Formula; Symmetry; Theory; Average Bader charge of Cu [e]; Average Bader charge of Au [e]
L12 Cu3Au; Pm-3m; r2SCAN; 0.19; -0.58